First-principles data

At the ωB97M-V//ωB97X-D3(BJ) level, the gas-phase dissociation RuH2F → RuH2 + F (remark: not checked against measurements; a species has a lower, rearranged form) shows a bond dissociation energy (BDE) at 0 K of 4.20 eV. According to PBE0-D3(BJ)//ωB97X-D3(BJ), the gas-phase dissociation AlCl2(NEtMe) → AlCl2 + NEtMe (remark: not checked against measurements) has a bond dissociation energy (BDE) at 0 K of 3.75 eV. According to r²SCAN-D4//ωB97X-D3(BJ), the gas-phase dissociation GaH(NMe3) → GaH + NMe3 (remark: not checked against measurements) has a bond dissociation energy (BDE) at 0 K of 0.67 eV. According to B2GP-PLYP-D3(BJ)//ωB97X-D3(BJ), the gas-phase dissociation CuCl(PMe3) → Cu(PMe3) + Cl (remark: not checked against measurements) has a bond dissociation energy (BDE) at 0 K of 5.20 eV. According to CCSD(T)//ωB97X-D3(BJ), the gas-phase dissociation PHEt → PEt + H (remark: not checked against measurements) has a bond dissociation energy (BDE) at 0 K of 3.19 eV. According to PBE0-D3(BJ)//ωB97X-D3(BJ), the gas-phase dissociation GaH(NMe2)2 → GaH(NMe2) + NMe2 (remark: not checked against measurements) has a bond dissociation energy (BDE) at 0 K of 3.04 eV. At the r²SCAN-D4//ωB97X-D3(BJ) level, the gas-phase dissociation POI2 → POI + I (remark: not checked against measurements) shows a bond dissociation energy (BDE) at 0 K of 0.90 eV. According to ωB97M-V//ωB97X-D3(BJ), vapor-phase Sr(O2CH) splitting into one strontium atom and O2CH (remark: not checked against measurements) has a bond dissociation energy (BDE) at 0 K of 4.66 eV. At the PBE0-D3(BJ)//ωB97X-D3(BJ) level, the gas-phase dissociation CrOBr3 → CrOBr2 + Br (remark: not checked against measurements) shows a bond dissociation energy (BDE) at 0 K of 1.63 eV. At the B2GP-PLYP-D3(BJ)//ωB97X-D3(BJ) level, cleavage of the GaI–I bond in gas-phase GaI2 (remark: not checked against measurements) shows a bond dissociation energy (BDE) at 0 K of 1.10 eV. At the CCSD(T)//ωB97X-D3(BJ) level, the gas-phase dissociation YEtCl2 → YCl2 + C2H5 (remark: not checked against measurements) shows a bond dissociation energy (BDE) at 0 K of 2.82 eV. According to ωB97M-V//ωB97X-D3(BJ), the gas-phase dissociation SnF4(NCMe) → SnF4 + MeCN (NCMe: acetonitrile) (remark: not checked against measurements) has a bond dissociation energy (BDE) at 0 K of 0.77 eV. According to ωB97M-V//ωB97X-D3(BJ), the gas-phase dissociation Ru(Me-amd)(CO) → Ru(CO) + Me-amd (Me-amd: N,N'-dimethylacetamidinato) (remark: not checked against measurements) has a bond dissociation energy (BDE) at 0 K of 3.42 eV. At the r²SCAN-D4//ωB97X-D3(BJ) level, the gas-phase dissociation AlH3(py) → AlH2(py) + H (py: pyridine) (remark: not checked against measurements) shows a bond dissociation energy (BDE) at 0 K of 3.18 eV. According to r²SCAN-D4//ωB97X-D3(BJ), the gas-phase dissociation TiCp(NMe2)3 → TiCp(NMe2)2 + NMe2 (remark: not checked against measurements) has a bond dissociation energy (BDE) at 0 K of 2.76 eV. At the PBE0-D3(BJ)//ωB97X-D3(BJ) level, the gas-phase dissociation SiH2(vinyl) → SiH2 + C2H3 (remark: not checked against measurements) shows a bond dissociation energy (BDE) at 0 K of 3.35 eV. At the r²SCAN-D4//ωB97X-D3(BJ) level, the gas-phase dissociation MoCpH(CO)3 → MoCpH(CO)2 + CO (remark: not checked against measurements; a ground state's spin is unsure) shows a bond dissociation energy (BDE) at 0 K of 2.40 eV. According to B2GP-PLYP-D3(BJ)//ωB97X-D3(BJ), gas-phase BCl2(OH2) fragmentation yielding BCl2 and H2O (remark: not checked against measurements) has a bond dissociation energy (BDE) at 0 K of 0.27 eV. At the r²SCAN-D4//ωB97X-D3(BJ) level, the gas-phase dissociation Ru(PhEt)(cod) → Ru(PhEt) + cod (PhEt: ethylbenzene, cod: 1,5-cyclooctadiene) (remark: not checked against measurements) shows a bond dissociation energy (BDE) at 0 K of 3.91 eV. At the CCSD(T)//ωB97X-D3(BJ) level, cleavage of the SnH2I–I bond in gas-phase SnH2I2 (remark: not checked against measurements) shows a bond dissociation energy (BDE) at 0 K of 2.62 eV. At the B2GP-PLYP-D3(BJ)//ωB97X-D3(BJ) level, the gas-phase atomization of RuH to Ru + H (remark: not checked against measurements; an atom's spin-orbit lowering may be too small) shows a bond dissociation energy (BDE) at 0 K of 2.53 eV. At the PBE0-D3(BJ)//ωB97X-D3(BJ) level, the gas-phase dissociation SiMe3(dmp) → SiMe3 + dmp (dmp: 3-dimethylaminopropyl) (remark: not checked against measurements) shows a bond dissociation energy (BDE) at 0 K of 3.64 eV. At the r²SCAN-D4//ωB97X-D3(BJ) level, the gas-phase dissociation PH2(OEt) → PH2 + OEt (remark: not checked against measurements; a structure keeps a stray imaginary mode) shows a bond dissociation energy (BDE) at 0 K of 3.05 eV. According to PBE0-D3(BJ)//ωB97X-D3(BJ), the gas-phase dissociation FeOBr → FeBr + O (remark: not checked against measurements; a ground state's spin is unsure) has a bond dissociation energy (BDE) at 0 K of 4.47 eV.